DFT results

| compound | space group | system | method | work function [eV] |
|---|---|---|---|---|
| Mo<sub>2</sub>VB<sub>2</sub>(1 0 1) surface | P4/mbm | d<sub>slab</sub> = 8.2 Å | r2SCAN meta-GGA | 3.90 |